First-principles data

1. Cr5 Cs1 S8 (space group C2/m): r2SCAN B0 64 GPa
2. C3 Nb5 Sc1 (space group C2/m): r2SCAN average Bader charge of Sc 1.55 e, average Bader charge of Nb 0.93 e, average Bader charge of C -2.06 e
3. Zr2V3Ni (space group R-3m): r2SCAN B0 134 GPa
4. Ba8 Sr3 (space group C2/m): r2SCAN E_f 0.0 eV atom⁻¹
5. Ag1 Ge2 Sb1 Te4 (space group Fmm2): r²SCAN+rVV10 Ag 4d partial density of states at the Fermi level per eV per Ag atom 0.004, Ge 4s partial density of states at the Fermi level per eV per Ge atom 0.001, Ge 4p partial density of states at the Fermi level per eV per Ge atom 0.002, Sb 5s partial density of states at the Fermi level per eV per Sb atom 0.004, Sb 5p partial density of states at the Fermi level per eV per Sb atom 0.009, Te 5s partial density of states at the Fermi level per eV per Te atom 0.00
6. In1 Ir1 (space group C2/m): r2SCAN free-carrier plasma frequency 3.70 eV, Fermi-surface rms average of vF 4.52 ×10⁵ m/s, interconnect figure of merit ρλ 17.2 ×10⁻¹⁶ Ω m², minimum plasma energy ħω_p 2.17 eV, max. plasma freq. 5.28 eV, product of bulk resistivity and mean free path (ρ0λ) along the optimal axis 8.93 ×10⁻¹⁶ Ω m²
7. Au1 Ba1 Ca1 Si3 (space group Fmmm): r2SCAN B0 69 GPa
8. Br3 Cs2 F2 Rb3 (space group I4/mmm): r²SCAN+rVV10 NN Rb–F separation 2.56 Å, NN Cs–F separation 2.80 Å, NN Rb–Br separation 3.30 Å
9. Ga1 Rh6 Sc5 (space group Immm): r2SCAN mean Bader atomic volume of scandium 9.8 Å3, mean Bader atomic volume of rhodium 21.4 Å3, mean Bader atomic volume of gallium 13.8 Å3
10. Au3 Mg2 Sn1 Sr3 (space group Amm2): r2SCAN computed VBM–CBM gap 0.0 eV
11. Ba3 Si2 Zn4 (space group C2/m): r2SCAN ρλ along the worst axis 69.0 ×10⁻¹⁶ Ω m², degree of transport spin polarisation -4 %
12. Br6 La1 Na2 Tl1 (space group R3): r²SCAN+rVV10 NN Na–Br separation 2.89 Å, NN La–Br separation 2.95 Å, NN Tl–Br separation 3.22 Å
13. Rb2AgAsS4 (space group P-1): r²SCAN+rVV10 4p-projected electron count per Rb site in the occupied bands 6.0, Rb 4p-band center vs. VBM (occupied states) -10.32 eV, 4d-projected electron count per Ag site in the occupied bands 9.8, Ag 4d-band center vs. VBM (occupied states) -2.83 eV, 4s-projected electron count per As site in the occupied bands 1.4, As 4s-band center vs. VBM (occupied states) -12.88 eV
14. Ca1 Ga1 Ge1 (space group P63/mmc): r2SCAN absorptive part of the interband relative permittivity at 0.5 eV 2.9, absorptive part of the interband relative permittivity at 0.75 eV 2.4, absorptive part of the interband relative permittivity at 1 eV 6.5, absorptive part of the interband relative permittivity at 1.25 eV 23, absorptive part of the interband relative permittivity at 1.5 eV 18, absorptive part of the interband relative permittivity at 2 eV 20
15. Ho1 K1 O12 P4 (space group C2/c): r²SCAN shifted to the HSE06 gap refractive index for 589 nm light polarised parallel to the b-axis 1.61, refractive index at 589 nm for light polarized at 7° to a 1.61, refractive index n for 589 nm light polarised almost normal to the a–b plane 1.64
16. iron diantimonide (FeSb2) (space group I4/mcm): r2SCAN 3d-projected electron count per Fe site in the occupied bands 6.8, occupied Fe 3d band center relative to the Fermi level -3.04 eV, 5s-projected electron count per Sb site in the occupied bands 1.8, occupied Sb 5s band center relative to the Fermi level -9.54 eV, 5p-projected electron count per Sb site in the occupied bands 3.3, occupied Sb 5p band center relative to the Fermi level -3.90 eV